We ran revPBE on Mg2MoN2Cl (P-6m2, No. 187) and found that its mean atomic volume is 13.7 Å^3/atom.
We ran HSE06@PBE on α-bismuth(III) fluoride and found that its calculated bandgap energy is 5.97 eV.